{"formula": "Zn3HgSeS3", "sg": "Pmm2, orthorhombic", "xc": "hybrid DFT (HSE06)", "mass per unit volume [g cm⁻³]": 5.367, "average nearest-neighbor distance [Å]": 2.386, "cell length a [Å]": 3.958, "unit cell dimension b [Å]": 7.931, "lattice parameter c [Å]": 5.636, "average bond length from S to its 4 closest atoms [Å]": 2.422}
{"formula": "In3As2", "sg": "R-3m, rhombohedral", "xc": "DFT (r2SCAN)", "cell length a [Å]": 4.054, "lattice parameter c [Å]": 25.62, "mass per unit volume [g cm⁻³]": 6.753, "average nearest-neighbor distance [Å]": 2.804}
{"formula": "YCaGe2", "sg": "Amm2, orthorhombic", "case": "cell parameters taken from CaYSi2", "xc": "DFT (r2SCAN)", "electron-phonon coupling constant λ": 0.401, "electronic mean free path at T = 300 K [nm]": 5.447}
{"formula": "YNiRh", "sg": "P-6m2", "xc": "hybrid DFT (HSE06)", "bulk modulus [GPa]": 122}
{"formula": "ScAlSn", "sg": "Cmcm", "xc": "PET-OMat-S (machine-learned potential)", "bulk modulus [GPa]": 68}
{"formula": "ZrAu3", "sg": "P63/mmc", "xc": "optB86b-vdW", "V/N [Å³ per atom]": 18}
{"formula": "BiCa2Sb2", "sg": "Immm, orthorhombic", "xc": "DFT (r2SCAN)", "remark": "without LO-TO splitting", "highest-frequency Γ mode without LO–TO splitting [cm⁻¹]": 182}
{"formula": "Si2CSn", "sg": "Fmm2, orthorhombic", "case": "(001)-plane biaxial strain: +1.2%", "xc": "DFT (r2SCAN)", "maximum first-shell bond length around silicon [Å]": 1.926, "(001) out-of-plane strain [%]": -0.739}